We ran DFT (PBE) on Ga<sub>5</sub>InN<sub>6</sub> [P2/m, #10] (with the lattice vectors of Sc<sub>5</sub>InN<sub>6</sub>) and found that its mean nearest-neighbor separation is 2.094 Å and its ⟨d<sub>NN</sub>⟩ (Ga site, 6-fold coordination) is 2.271 Å. When titanium dioxide-B (+1.5% strain along the [010] axis, no transverse cell relaxation) is calculated with DFT (PBEsol), the mean nearest-neighbor separation is 1.862 Å, the shortest Ti–neighbor distance in the first coordination shell is 1.771 Å and the distance from Ti to its farthest first-shell neighbor is 2.121 Å. We ran DFT (PBEsol) on Au<sub>2</sub>Pb [Fd-3m, #227] (+2% biaxial (001) strain at constant perpendicular cell length) and found that its mean nearest-neighbor separation is 2.996 Å, its shortest Au–neighbor distance in the first coordination shell is 2.839 Å and its distance from Au to its farthest first-shell neighbor is 2.867 Å. We ran DFT (PBEsol) on a sheet of AlPS4 (on the lattice of CrPS4) and found that its mean nearest-neighbor separation is 2.107 Å, its height difference Δz between the highest and lowest atoms is 3.700 Å and its ⟨d<sub>NN</sub>⟩ (Al site, 6-fold coordination) is 2.420 Å. When BaCoCO2 [P4/mmm] (on the lattice of SrCoCO2) is calculated with DFT (PBE), the mean nearest-neighbor separation is 2.070 Å and the ⟨d<sub>NN</sub>⟩ (Ba site, 12-fold coordination) is 2.772 Å. When ordered Hf<sub>0.25</sub>Zr<sub>0.75</sub>O<sub>2</sub> [P-4m2, #115] (strained +2.25% in shear between [001] and [110]) is calculated with DFT (PBEsol), the mean nearest-neighbor separation is 2.070 Å, the shortest O–neighbor distance in the first coordination shell is 2.060 Å and the distance from O to its farthest first-shell neighbor is 2.076 Å. When ScSe [P-3m1] (+2% biaxial strain in the (0001) plane, other dimensions held) is calculated with PBE+D3(BJ), the mean nearest-neighbor separation is 2.674 Å, the shortest Se–neighbor distance in the first coordination shell is 2.605 Å and the distance from Se to its farthest first-shell neighbor is 2.828 Å. When TiTaSiGe [Cm, #8] (strained +3.6% in shear between [001] and [010]) is calculated with DFT (PBE), the mean nearest-neighbor separation is 2.588 Å, the shortest Si–neighbor distance in the first coordination shell is 2.550 Å and the distance from Si to its farthest first-shell neighbor is 2.842 Å.